Relaxed structures from a DFT study of Ni substituting for Al at the coincidence interface of Al3Sc(111) with O-terminated α-quartz SiO2(0001)

They can include metastable forms and reference structures, such as a clean host or a free molecule. Learned potentials proposed many of the starting structures, and made any amorphous part.

A periodic cell (Al59NiO48Sc20Si20), relaxed in r2SCAN with the first 24 atoms held:
148
Lattice="8.6688 5.0049 0 -8.6688 5.0049 0 -0.9895 0.6145 26.0755" pbc="T T T"
Si -1.861 3.516 21.544
Si -6.321 6.066 21.567
Si 2.376 6.011 21.687
Si -1.43 8.113 21.749
O 2.099 2.583 21.96
O -2.145 4.993 22.058
O 1.904 7.372 22.425
O -1.345 9.436 22.685
O -1.459 2.54 22.798
O 2.559 5.065 23.048
O -6.461 5.19 22.994
O -0.917 7.055 22.97
Al 2.22 3.282 23.623
Al -2.137 5.674 23.707
Al 2.312 8.431 23.849
Sc 6.624 5.895 24.072
Al -0.446 3.307 24.202
Sc 0.767 5.935 24.161
Al -0.732 8.459 24.285
Al -3.807 3.241 24.42
Al 3.835 5.717 24.376
Sc -4.898 5.806 24.434
Al -7.719 5.936 24.428
Al -3.647 8.241 24.405
Sc -1.084 3.615 0.392
Al 3.316 6.048 0.427
Sc 1.809 8.504 0.448
Al 0.338 1.082 0.511
Al 1.83 3.613 0.506
Al 0.356 6.06 0.503
Al -1.119 8.588 0.481
Al -3.97 3.562 0.642
Al -5.42 6.031 0.585
Al 6.174 6.04 0.579
Al -2.545 6.088 0.625
Sc 4.668 3.522 0.654
Al -1.081 1.908 2.867
Sc 1.803 1.904 2.886
Al -5.443 4.385 2.908
Al -2.524 4.382 2.906
Al 0.344 4.402 2.868
Al 3.22 4.41 2.906
Al 6.131 4.402 2.943
Al -3.98 6.886 2.945
Sc -1.088 6.922 2.888
Al 1.795 6.898 2.881
Sc 4.679 6.881 2.916
Al 0.354 9.415 2.876
Al 0.351 2.746 5.244
Al 0.356 7.751 5.237
Al -2.54 2.743 5.26
Al 3.235 2.745 5.27
Al -6.883 5.24 5.251
Sc -3.987 5.226 5.273
Al 4.679 5.236 5.293
Al -1.1 5.256 5.256
Sc 1.79 5.256 5.274
Sc 7.569 5.252 5.261
Al -2.548 7.735 5.287
Al 3.243 7.738 5.282
Al 0.293 1.059 7.634
Sc -1.087 3.589 7.568
Al 1.769 3.607 7.636
Al -5.46 6.068 7.588
Al 0.329 6.078 7.63
Al 6.098 6.092 7.648
Al -1.112 8.569 7.586
Sc 1.775 8.563 7.615
Al -3.961 3.583 7.706
Sc 4.648 3.563 7.685
Al -2.594 5.999 7.689
Al 3.227 6.082 7.678
Ni -2.63 4.355 9.817
Sc 1.761 1.957 9.893
Al -5.398 4.403 9.89
Al 6.262 4.498 9.915
Sc -1.122 6.926 9.927
Al -1.22 2.086 10.024
Al -3.96 6.713 9.968
Al 0.339 9.431 10.002
Al 0.176 4.436 10.089
Sc 4.609 6.915 10.059
Al 3.189 4.425 10.23
Al 1.715 6.84 10.16
Al -6.959 5.419 12.084
Al -2.573 7.621 12.14
Sc -3.98 4.817 12.267
Al 5.191 4.992 12.251
Al 2.511 8 12.415
Al 2.271 3.007 12.459
Al -0.071 6.772 12.541
Sc -0.819 1.929 12.839
O 0.683 3.361 13.29
O -3.363 6.464 13.349
O -4.63 3.026 13.431
O -8.411 5.314 13.404
O 5.884 6.194 13.542
O 1.114 7.855 13.688
O -0.475 5.636 13.814
O 3.225 3.039 13.942
Si 4.712 6.929 14.43
Si 0.171 4.357 14.475
Si -4.313 7.091 14.523
Si 0.466 9.135 14.514
O 3.629 5.833 14.935
O -0.949 3.309 15.104
O -0.925 8.611 15.119
O -4.931 5.756 15.214
O 1.264 4.762 15.58
O -3.4 7.854 15.605
O -3.353 2.662 15.73
O -7.332 4.791 15.704
Si 2.611 5.444 16.149
Si -2.026 8.325 16.269
Si -1.974 3.187 16.38
Si -6.007 5.452 16.368
O 2.258 6.84 16.903
O -2.16 4.644 17.017
O 6.338 4.704 17.039
O 3.232 4.369 17.189
O -6.277 6.815 17.202
O -5.403 4.317 17.33
O -1.492 7.195 17.292
O -1.433 2.125 17.472
Si 2.818 7.917 17.974
Si 2.815 3.096 18.11
Si 7.015 5.663 18.145
Si -1.678 5.787 18.062
O 4.142 7.309 18.647
O -0.239 10.014 18.553
O -0.247 5.37 18.665
O 1.534 3.481 19.004
O -4.598 7.766 19.074
O 1.678 8.221 19.071
O -2.791 5.893 19.223
O 6.052 5.75 19.45
Si 0.588 9.228 19.701
Si 0.461 4.408 19.76
Si 4.867 6.734 19.96
Si -3.77 6.822 20.112
O -0.645 3.477 20.46
O -0.393 8.256 20.534
O -7.384 5.379 20.574
O -3.184 2.914 20.832
O 1.171 5.391 20.835
O -4.823 5.901 20.937
O 3.753 5.971 20.857
O -2.872 7.74 21.118

A slab (Al59NiO48Sc20Si20, net moment 1.6 μB), relaxed in r2SCAN with the first 24 atoms held:
148
Lattice="8.6688 5.0049 0 -8.6688 5.0049 0 0 0 38.53" pbc="T T F"
Si -1.861 3.516 15.063
Si -6.321 6.066 15.087
Si 2.376 6.011 15.206
Si -1.43 8.113 15.268
O 2.099 2.583 15.479
O -2.145 4.993 15.578
O 1.904 7.372 15.944
O 7.324 4.431 16.205
O -1.459 2.54 16.318
O -6.461 5.19 16.513
O -0.917 7.055 16.489
O 2.559 5.065 16.567
Al 2.22 3.282 17.142
Al -2.137 5.674 17.226
Al 2.312 8.431 17.369
Sc 6.624 5.895 17.591
Al -0.446 3.307 17.721
Sc 0.767 5.935 17.681
Al -0.732 8.459 17.805
Al 0.95 0.931 17.948
Al -3.807 3.241 17.94
Al 5.022 3.236 17.925
Al 3.835 5.717 17.895
Sc -4.898 5.806 17.953
O -3.622 6.888 6.498
O 5.613 6.523 6.591
O 0.32 4.588 6.688
O 1.131 9.074 6.748
O 3.017 3.186 7.555
O 6.409 5.555 7.607
O 1.834 8.016 7.745
Si -4.369 7.159 7.883
O 1.75 2.622 8.004
Si 0.681 3.917 8.088
Si 5.179 6.473 8.148
Si 0.675 9.012 8.297
O 3.818 5.803 8.624
O -4.994 5.879 8.666
O -0.74 8.432 8.749
O -0.549 3.216 8.884
O -3.351 7.87 8.942
O 1.306 5.028 9.097
O -3.138 2.672 9.157
O -7.522 5.138 9.351
Si 2.668 5.578 9.722
Si -2.022 8.303 9.71
Si -6.055 5.65 9.84
Si -1.785 3.174 9.89
O 2.304 6.99 10.437
O -2.106 4.619 10.539
O 6.356 4.721 10.455
O 2.458 1.959 10.776
O -5.456 4.481 10.802
O 3.227 4.533 10.848
O -1.65 7.22 10.862
O -1.448 2.136 11.103
Si 2.854 8.084 11.474
Si 6.972 5.642 11.628
Si -1.724 5.785 11.573
Si 2.835 3.217 11.694
O 8.357 4.976 12.12
O 4.176 7.497 12.188
O -0.291 5.449 12.254
O 1.541 3.553 12.599
O 1.725 8.306 12.62
O 4.067 2.843 12.694
O -2.842 5.861 12.759
O 5.951 5.702 12.911
Si 0.579 9.247 13.227
Si 0.431 4.461 13.298
Si 4.848 6.76 13.435
Si -3.779 6.827 13.635
O -0.648 3.489 14
O -7.425 5.407 14.133
O -0.359 8.246 14.097
O 3.714 5.997 14.336
O -3.177 2.853 14.414
O 1.112 5.4 14.446
O -4.817 5.903 14.5
O -2.872 7.712 14.687
Sc -2.07 4.222 19.997
Al 2.329 6.652 20.023
Sc 0.824 9.114 20.044
Al -0.651 1.692 20.107
Al 0.844 4.215 20.104
Al 6.564 4.191 20.078
Al -0.624 6.664 20.102
Al 2.265 1.637 20.18
Al -4.956 4.169 20.238
Al -3.532 6.697 20.223
Al 5.188 6.65 20.174
Sc 3.683 4.126 20.25
Al -2.067 2.507 22.469
Sc 0.82 2.508 22.493
Al 3.711 2.478 22.537
Al -6.419 4.99 22.498
Al -3.507 4.981 22.507
Al -0.637 5.002 22.461
Al 2.239 5.008 22.497
Al 5.157 5.008 22.53
Al 8.043 5.012 22.471
Sc -2.066 7.52 22.487
Al 0.813 7.499 22.464
Sc 3.696 7.482 22.512
Al 0.813 0.849 24.848
Sc 0.813 5.838 24.84
Al -0.624 8.342 24.836
Al 2.258 8.34 24.844
Al -3.512 3.34 24.866
Al -0.634 3.339 24.869
Al 2.25 3.336 24.877
Al 5.154 3.331 24.866
Sc -4.969 5.834 24.867
Al -2.073 5.833 24.861
Al 3.707 5.84 24.868
Sc 6.601 5.841 24.857
Al 2.25 1.676 27.249
Al -4.956 4.188 27.223
Sc -2.067 4.174 27.239
Sc 3.7 4.172 27.213
Al 6.597 4.171 27.21
Al -3.536 6.667 27.236
Al -0.625 6.666 27.22
Al 2.259 6.677 27.202
Al 5.166 6.677 27.227
Sc 0.818 9.196 27.164
Al -0.631 1.677 27.266
Al 0.799 4.168 27.271
Al 0.805 7.59 29.446
Al 3.688 2.508 29.626
Al -6.431 4.981 29.593
Al -3.493 5.002 29.605
Al 2.211 5.01 29.553
Al 5.094 5.004 29.595
Al 8.056 4.979 29.595
Sc -2.109 7.515 29.566
Sc 3.731 7.525 29.574
Al -2.05 2.525 29.656
Sc 0.82 2.464 29.735
Al -0.602 5.027 29.784
Ni 1.035 6.221 31.238
Al 3.412 5.693 31.862
Sc 6.545 5.725 31.896
Sc -5.028 5.762 31.899
Al -0.538 8.167 31.887
Al 0.768 0.529 32.045
Al 4.982 3.349 31.964
Al 2.165 8.208 31.96

A slab (Al59NiO48Sc20Si20, net moment 1.6 μB), relaxed in r2SCAN with the first 24 atoms held:
148
Lattice="8.6688 5.0049 0 -8.6688 5.0049 0 0 0 38.53" pbc="T T F"
Si -1.861 3.516 15.063
Si -6.321 6.066 15.087
Si 2.376 6.011 15.206
Si -1.43 8.113 15.268
O 2.099 2.583 15.479
O -2.145 4.993 15.578
O 1.904 7.372 15.944
O 7.324 4.431 16.205
O -1.459 2.54 16.318
O -6.461 5.19 16.513
O -0.917 7.055 16.489
O 2.559 5.065 16.567
Al 2.22 3.282 17.142
Al -2.137 5.674 17.226
Al 2.312 8.431 17.369
Sc 6.624 5.895 17.591
Al -0.446 3.307 17.721
Sc 0.767 5.935 17.681
Al -0.732 8.459 17.805
Al 0.95 0.931 17.948
Al -3.807 3.241 17.94
Al 5.022 3.236 17.925
Al 3.835 5.717 17.895
Sc -4.898 5.806 17.953
O -3.629 6.893 6.496
O 5.615 6.519 6.593
O 0.316 4.59 6.688
O 1.129 9.077 6.745
O 3.015 3.19 7.564
O 6.41 5.556 7.613
O 1.835 8.019 7.741
Si -4.371 7.161 7.885
O 1.747 2.622 8.004
Si 0.677 3.917 8.087
Si 5.178 6.473 8.149
Si 0.675 9.013 8.296
O 3.817 5.803 8.625
O -4.994 5.88 8.665
O -0.738 8.431 8.749
O -0.552 3.215 8.883
O -3.348 7.868 8.941
O 1.303 5.029 9.096
O -3.14 2.674 9.157
O -7.522 5.139 9.35
Si 2.666 5.577 9.722
Si -2.02 8.301 9.711
Si -6.055 5.65 9.84
Si -1.787 3.175 9.891
O 2.303 6.989 10.437
O -2.107 4.62 10.54
O 6.357 4.719 10.456
O 2.459 1.958 10.777
O -5.456 4.48 10.8
O 3.225 4.532 10.848
O -1.648 7.219 10.864
O -1.451 2.136 11.103
Si 2.853 8.083 11.473
Si 6.971 5.641 11.628
Si -1.724 5.784 11.574
Si 2.835 3.217 11.695
O 8.357 4.976 12.121
O 4.175 7.495 12.187
O -0.291 5.448 12.254
O 1.541 3.551 12.6
O 1.725 8.307 12.619
O 4.068 2.843 12.694
O -2.841 5.86 12.76
O 5.951 5.702 12.912
Si 0.579 9.247 13.227
Si 0.431 4.46 13.298
Si 4.848 6.76 13.435
Si -3.778 6.827 13.635
O -0.648 3.488 14
O -7.425 5.407 14.133
O -0.359 8.246 14.097
O 3.714 5.998 14.337
O -3.177 2.853 14.413
O 1.113 5.4 14.446
O -4.817 5.903 14.5
O -2.872 7.712 14.688
Sc -2.07 4.224 19.994
Al 2.329 6.654 20.024
Sc 0.825 9.114 20.046
Al -0.65 1.694 20.105
Al 0.844 4.218 20.103
Al 6.563 4.191 20.077
Al -0.622 6.666 20.104
Al 2.266 1.637 20.179
Sc 3.682 4.128 20.25
Al -4.956 4.169 20.239
Al -3.532 6.699 20.222
Al 5.188 6.651 20.173
Al -2.068 2.512 22.465
Sc 0.82 2.51 22.485
Al 3.711 2.479 22.536
Al -6.421 4.987 22.505
Al -3.506 4.984 22.502
Al -0.634 5.008 22.461
Al 2.236 5.012 22.5
Al 5.155 5.011 22.529
Al 8.045 5.012 22.473
Sc -2.063 7.524 22.485
Al 0.813 7.502 22.477
Sc 3.694 7.482 22.512
Al 0.811 0.828 24.841
Al -3.519 3.341 24.85
Sc 6.594 5.844 24.847
Al -0.628 3.345 24.851
Al 2.246 3.336 24.868
Al 5.159 3.331 24.856
Sc -4.967 5.832 24.867
Al -2.066 5.846 24.852
Sc 0.82 5.846 24.866
Al 3.7 5.849 24.879
Al -0.62 8.344 24.852
Al 2.256 8.333 24.874
Al -0.641 1.681 27.195
Al 2.25 1.663 27.205
Al -4.969 4.184 27.224
Sc -2.075 4.185 27.182
Sc 3.701 4.163 27.181
Al 6.59 4.174 27.214
Al -3.516 6.681 27.215
Al -0.636 6.672 27.24
Al 5.14 6.684 27.216
Sc 0.809 9.16 27.229
Al 0.839 4.212 27.314
Al 2.233 6.607 27.375
Sc 0.787 2.434 29.54
Al -2.052 2.574 29.547
Al 3.655 2.576 29.536
Ni 2.15 4.918 29.574
Al -6.451 4.968 29.604
Al -3.428 5.04 29.593
Al -0.497 5.01 29.642
Al 4.942 5.047 29.584
Al 8.008 5.015 29.563
Sc -2.108 7.553 29.585
Sc 3.761 7.619 29.589
Al 0.871 7.306 29.78
Al 2.283 3.383 31.736
Al 3.279 5.807 31.651
Sc -4.924 5.871 31.837
Sc 6.47 5.965 31.815
Al 2.156 8.399 31.924
Al -0.629 8.551 31.887
Al 0.823 0.792 31.992
Al 4.996 3.522 31.954

A slab (Al59NiO48Sc20Si20, net moment 1.6 μB), relaxed in r2SCAN with the first 24 atoms held:
148
Lattice="8.6688 5.0049 0 -8.6688 5.0049 0 0 0 38.53" pbc="T T F"
Si -1.861 3.516 15.063
Si -6.321 6.066 15.087
Si 2.376 6.011 15.206
Si -1.43 8.113 15.268
O 2.099 2.583 15.479
O -2.145 4.993 15.578
O 1.904 7.372 15.944
O 7.324 4.431 16.205
O -1.459 2.54 16.318
O -6.461 5.19 16.513
O -0.917 7.055 16.489
O 2.559 5.065 16.567
Al 2.22 3.282 17.142
Al -2.137 5.674 17.226
Al 2.312 8.431 17.369
Sc 6.624 5.895 17.591
Al -0.446 3.307 17.721
Sc 0.767 5.935 17.681
Al -0.732 8.459 17.805
Al 0.95 0.931 17.948
Al -3.807 3.241 17.94
Al 5.022 3.236 17.925
Al 3.835 5.717 17.895
Sc -4.898 5.806 17.953
O -3.627 6.89 6.497
O 5.613 6.52 6.593
O 0.317 4.589 6.689
O 1.13 9.075 6.746
O 3.016 3.186 7.562
O 6.408 5.555 7.612
O 1.835 8.018 7.744
Si -4.37 7.158 7.885
O 1.748 2.62 8.005
Si 0.678 3.915 8.088
Si 5.177 6.473 8.15
Si 0.674 9.012 8.296
O 3.816 5.803 8.625
O -4.993 5.878 8.666
O -0.739 8.431 8.749
O -0.551 3.213 8.885
O -3.349 7.867 8.942
O 1.304 5.027 9.098
O -3.14 2.673 9.157
O -7.523 5.139 9.35
Si 2.666 5.577 9.723
Si -2.021 8.301 9.711
Si -6.056 5.649 9.84
Si -1.786 3.174 9.892
O 2.302 6.988 10.439
O -2.106 4.619 10.54
O 6.356 4.719 10.456
O 2.459 1.957 10.777
O -5.456 4.479 10.801
O 3.227 4.531 10.848
O -1.648 7.219 10.864
O -1.451 2.135 11.104
Si 2.854 8.082 11.475
Si 6.971 5.641 11.629
Si -1.723 5.784 11.574
Si 2.835 3.216 11.695
O 8.357 4.976 12.12
O 4.176 7.495 12.188
O -0.29 5.448 12.253
O 1.542 3.551 12.6
O 1.725 8.306 12.621
O 4.068 2.842 12.694
O -2.84 5.86 12.76
O 5.951 5.7 12.912
Si 0.579 9.247 13.228
Si 0.432 4.46 13.298
Si 4.848 6.759 13.435
Si -3.778 6.827 13.636
O -0.648 3.488 14
O -7.425 5.408 14.133
O -0.359 8.246 14.097
O 3.714 5.997 14.337
O -3.177 2.852 14.414
O 1.113 5.399 14.446
O -4.817 5.902 14.5
O -2.872 7.712 14.688
Sc -2.07 4.223 19.994
Al 2.331 6.655 20.023
Sc 0.825 9.114 20.044
Al -0.651 1.692 20.106
Al 0.843 4.217 20.104
Al 6.563 4.191 20.08
Al -0.623 6.665 20.105
Al 2.265 1.635 20.18
Sc 3.682 4.126 20.25
Al -4.954 4.17 20.238
Al -3.533 6.696 20.224
Al 5.188 6.651 20.174
Al -2.068 2.505 22.467
Sc 0.821 2.509 22.485
Al 3.711 2.482 22.54
Al -6.42 4.988 22.503
Al -3.509 4.983 22.505
Al -0.631 5.008 22.459
Al 2.241 5.01 22.501
Al 5.153 5.008 22.532
Al 8.044 5.011 22.474
Sc -2.066 7.522 22.488
Al 0.813 7.504 22.473
Sc 3.695 7.484 22.512
Al 0.81 0.837 24.846
Al -0.624 3.336 24.848
Al -0.624 8.348 24.843
Al -3.527 3.335 24.859
Al 2.252 3.34 24.867
Al 5.151 3.328 24.871
Sc -4.971 5.831 24.869
Al 3.702 5.838 24.874
Sc 6.592 5.839 24.861
Al -2.074 5.851 24.854
Sc 0.816 5.851 24.855
Al 2.26 8.343 24.869
Al -0.646 1.683 27.228
Al 2.243 1.675 27.217
Sc -2.067 4.172 27.153
Sc 3.688 4.173 27.227
Al 6.588 4.159 27.219
Al -0.634 6.67 27.241
Al 5.148 6.676 27.24
Sc 0.809 9.181 27.206
Al -4.935 4.193 27.278
Al 0.798 4.183 27.253
Al -3.517 6.642 27.252
Al 2.256 6.681 27.252
Ni -3.588 5.085 29.294
Al 3.749 2.398 29.514
Sc 0.794 2.467 29.593
Al -2.132 2.72 29.621
Al -6.321 4.958 29.559
Al -0.723 5.037 29.637
Al 5.102 5.003 29.613
Al 8.072 5.013 29.569
Sc -2.092 7.548 29.594
Sc 3.717 7.482 29.606
Al 2.178 4.968 29.748
Al 0.786 7.447 29.715
Sc -4.458 5.553 31.628
Sc 6.661 5.976 31.831
Al 2.539 3.101 31.88
Al 3.692 5.702 31.922
Al 2.213 8.277 31.903
Al -0.531 8.544 31.912
Al 1.072 0.73 31.974
Al 5.186 3.435 32.018

A slab (Al59NiO48Sc20Si20, net moment 1.6 μB), relaxed in r2SCAN with the first 24 atoms held:
148
Lattice="8.6688 5.0049 0 -8.6688 5.0049 0 0 0 38.53" pbc="T T F"
Si -1.861 3.516 15.063
Si -6.321 6.066 15.087
Si 2.376 6.011 15.206
Si -1.43 8.113 15.268
O 2.099 2.583 15.479
O -2.145 4.993 15.578
O 1.904 7.372 15.944
O 7.324 4.431 16.205
O -1.459 2.54 16.318
O -6.461 5.19 16.513
O -0.917 7.055 16.489
O 2.559 5.065 16.567
Al 2.22 3.282 17.142
Al -2.137 5.674 17.226
Al 2.312 8.431 17.369
Sc 6.624 5.895 17.591
Al -0.446 3.307 17.721
Sc 0.767 5.935 17.681
Al -0.732 8.459 17.805
Al 0.95 0.931 17.948
Al -3.807 3.241 17.94
Al 5.022 3.236 17.925
Al 3.835 5.717 17.895
Sc -4.898 5.806 17.953
O -3.625 6.888 6.498
O 5.614 6.52 6.592
O 0.32 4.588 6.686
O 1.13 9.073 6.747
O 3.016 3.185 7.556
O 6.411 5.556 7.61
O 1.834 8.016 7.745
Si -4.37 7.159 7.884
O 1.749 2.621 8.004
Si 0.679 3.916 8.086
Si 5.179 6.472 8.149
Si 0.674 9.011 8.297
O 3.818 5.802 8.624
O -4.994 5.879 8.666
O -0.739 8.431 8.749
O -0.551 3.216 8.883
O -3.351 7.87 8.941
O 1.305 5.027 9.096
O -3.139 2.672 9.157
O -7.523 5.138 9.35
Si 2.667 5.577 9.722
Si -2.022 8.302 9.71
Si -6.056 5.649 9.84
Si -1.786 3.175 9.89
O 2.304 6.988 10.438
O -2.106 4.619 10.54
O 6.356 4.72 10.455
O 2.457 1.958 10.777
O -5.456 4.48 10.8
O 3.227 4.53 10.847
O -1.65 7.22 10.863
O -1.449 2.135 11.102
Si 2.853 8.083 11.473
Si 6.971 5.642 11.628
Si -1.724 5.784 11.573
Si 2.835 3.216 11.694
O 8.357 4.976 12.12
O 4.176 7.497 12.188
O -0.291 5.449 12.253
O 1.541 3.553 12.6
O 1.724 8.306 12.619
O 4.067 2.842 12.693
O -2.841 5.86 12.76
O 5.951 5.702 12.911
Si 0.579 9.247 13.227
Si 0.431 4.461 13.298
Si 4.848 6.761 13.435
Si -3.778 6.827 13.635
O -0.648 3.489 14
O -7.425 5.407 14.133
O -0.359 8.246 14.097
O 3.714 5.997 14.336
O -3.177 2.853 14.414
O 1.112 5.4 14.446
O -4.817 5.903 14.5
O -2.872 7.712 14.687
Sc -2.069 4.224 19.993
Al 2.331 6.654 20.022
Sc 0.825 9.113 20.046
Al -0.651 1.693 20.107
Al 0.844 4.216 20.103
Al 6.563 4.191 20.079
Al -0.624 6.666 20.103
Al 2.267 1.636 20.18
Al -4.955 4.17 20.239
Al -3.532 6.697 20.223
Al 5.188 6.651 20.174
Sc 3.682 4.128 20.252
Al -2.067 2.509 22.465
Sc 0.822 2.509 22.488
Al 3.712 2.48 22.539
Al -6.418 4.99 22.504
Al -3.507 4.984 22.505
Al -0.633 5.007 22.459
Al 2.24 5.011 22.501
Al 5.156 5.01 22.53
Al 8.046 5.013 22.474
Sc -2.063 7.524 22.486
Al 0.814 7.503 22.473
Sc 3.696 7.483 22.511
Al 0.813 0.839 24.848
Al -0.621 8.348 24.846
Al -3.52 3.339 24.854
Al -0.629 3.343 24.85
Al 2.252 3.338 24.872
Al 5.156 3.335 24.863
Sc -4.968 5.833 24.874
Al -2.069 5.847 24.855
Sc 0.817 5.848 24.855
Al 3.703 5.844 24.872
Sc 6.597 5.844 24.853
Al 2.257 8.339 24.863
Al -0.63 1.681 27.223
Al 2.259 1.67 27.24
Al -4.97 4.174 27.237
Sc -2.08 4.178 27.182
Sc 3.705 4.174 27.208
Al 6.603 4.177 27.213
Al -3.523 6.672 27.224
Al -0.627 6.67 27.242
Al 5.144 6.684 27.222
Sc 0.813 9.18 27.209
Al 0.806 4.186 27.253
Al 2.244 6.669 27.263
Sc 0.809 2.48 29.618
Al 3.705 2.511 29.583
Al -2.059 2.56 29.569
Al -6.428 4.955 29.615
Al -3.481 5.008 29.586
Al 5.111 5.032 29.579
Al 8.052 5.021 29.586
Sc -2.099 7.544 29.582
Sc 3.719 7.508 29.618
Al -0.626 5.024 29.665
Al 2.177 4.959 29.697
Al 0.779 7.454 29.709
Ni 2.553 3.16 31.568
Al 3.499 5.601 31.861
Sc -4.905 5.837 31.903
Sc 6.546 5.942 31.857
Al 2.132 8.315 31.922
Al -0.597 8.547 31.908
Al 0.902 0.82 32.01
Al 5.024 3.458 31.955

A slab (Al60O48Sc20Si20, net moment 1.6 μB), relaxed in r2SCAN with the first 24 atoms held:
148
Lattice="8.6688 5.0049 0 -8.6688 5.0049 0 0 0 38.53" pbc="T T F"
Si -1.861 3.516 15.063
Si -6.321 6.066 15.087
Si 2.376 6.011 15.206
Si -1.43 8.113 15.268
O 2.099 2.583 15.479
O -2.145 4.993 15.578
O 1.904 7.372 15.944
O 7.324 4.431 16.205
O -1.459 2.54 16.318
O -6.461 5.19 16.513
O -0.917 7.055 16.489
O 2.559 5.065 16.567
Al 2.22 3.282 17.142
Al -2.137 5.674 17.226
Al 2.312 8.431 17.369
Sc 6.624 5.895 17.591
Al -0.446 3.307 17.721
Sc 0.767 5.935 17.681
Al -0.732 8.459 17.805
Al 0.95 0.931 17.948
Al -3.807 3.241 17.94
Al 5.022 3.236 17.925
Al 3.835 5.717 17.895
Sc -4.898 5.806 17.953
O -3.627 6.889 6.496
O 5.614 6.522 6.592
O 0.319 4.589 6.687
O 1.131 9.074 6.746
O 3.015 3.186 7.557
O 6.41 5.556 7.609
O 1.835 8.017 7.744
Si -4.371 7.159 7.883
O 1.748 2.621 8.004
Si 0.679 3.916 8.087
Si 5.178 6.473 8.149
Si 0.675 9.011 8.296
O 3.817 5.802 8.624
O -4.994 5.88 8.666
O -0.739 8.432 8.749
O -0.551 3.215 8.882
O -3.35 7.87 8.939
O 1.304 5.028 9.097
O -3.139 2.672 9.158
O -7.522 5.138 9.35
Si 2.666 5.577 9.722
Si -2.022 8.302 9.709
Si -6.056 5.65 9.84
Si -1.785 3.173 9.89
O 2.304 6.989 10.438
O -2.106 4.618 10.541
O 6.356 4.719 10.456
O 2.457 1.958 10.777
O -5.456 4.48 10.8
O 3.227 4.531 10.847
O -1.65 7.218 10.861
O -1.448 2.134 11.102
Si 2.853 8.083 11.474
Si 6.972 5.641 11.628
Si -1.724 5.784 11.573
Si 2.835 3.216 11.694
O 8.357 4.975 12.12
O 4.176 7.496 12.187
O -0.291 5.449 12.254
O 1.541 3.553 12.6
O 1.725 8.306 12.62
O 4.067 2.843 12.694
O -2.841 5.861 12.759
O 5.951 5.702 12.912
Si 0.579 9.246 13.228
Si 0.431 4.461 13.298
Si 4.848 6.76 13.435
Si -3.779 6.827 13.635
O -0.648 3.489 14
O -7.425 5.407 14.133
O -0.358 8.246 14.097
O 3.714 5.997 14.336
O -3.177 2.853 14.414
O 1.112 5.4 14.446
O -4.817 5.903 14.5
O -2.872 7.712 14.687
Sc -2.069 4.223 19.996
Al 2.33 6.654 20.022
Sc 0.826 9.113 20.046
Al -0.65 1.692 20.105
Al 0.844 4.216 20.102
Al 6.563 4.192 20.079
Al -0.626 6.667 20.102
Al 2.266 1.636 20.179
Al -4.955 4.17 20.239
Al -3.532 6.698 20.223
Al 5.188 6.651 20.173
Sc 3.682 4.128 20.252
Al -2.069 2.507 22.466
Sc 0.821 2.508 22.484
Al 3.711 2.48 22.539
Al -6.419 4.991 22.503
Al -3.508 4.983 22.506
Al -0.634 5.007 22.459
Al 2.239 5.01 22.502
Al 5.154 5.01 22.532
Al 8.045 5.012 22.474
Sc -2.064 7.524 22.487
Al 0.813 7.501 22.473
Sc 3.694 7.483 22.51
Al 0.812 0.84 24.848
Sc 0.812 5.846 24.849
Al -0.625 8.346 24.85
Al -3.523 3.337 24.856
Al -0.628 3.34 24.851
Al 2.249 3.338 24.87
Al 5.154 3.336 24.866
Sc -4.97 5.834 24.871
Al -2.074 5.849 24.855
Al 3.7 5.841 24.875
Sc 6.595 5.843 24.854
Al 2.253 8.338 24.865
Al -0.636 1.678 27.219
Al 2.256 1.672 27.232
Al -4.972 4.175 27.229
Sc -2.08 4.175 27.187
Al 0.802 4.186 27.244
Sc 3.694 4.173 27.231
Al 6.593 4.177 27.22
Al -3.521 6.678 27.218
Al -0.63 6.67 27.24
Al 2.244 6.669 27.249
Al 5.143 6.675 27.227
Sc 0.811 9.179 27.22
Sc 0.811 2.469 29.589
Al 3.702 2.514 29.591
Al -2.055 2.559 29.569
Al -6.434 4.95 29.625
Al -3.474 5.008 29.57
Al 5.079 5.025 29.625
Al 8.039 5.014 29.588
Sc -2.117 7.544 29.583
Sc 3.719 7.526 29.602
Al -0.621 5.019 29.669
Al 2.181 5.008 29.723
Al 0.768 7.461 29.722
Al 2.403 3.298 31.938
Sc -4.876 5.786 31.87
Sc 6.578 5.955 31.868
Al -0.599 8.502 31.93
Al 0.892 0.733 32.028
Al 5.088 3.472 32.03
Al 3.595 5.776 31.954
Al 2.139 8.304 31.951
